{"formula": "amorphous In₂O₃", "case": "In atom (bonded to 6 O at 2.11 to 2.25 Å) (the higher in coupling of 2 such), defect-free quenched configuration #4", "xc": "LAK on r2SCAN geometries", "remark": "such values missed their lab check, which had only other elements; a learned potential made the glass", "quadrupole coupling C_Q of ¹¹⁵In [MHz]": 178}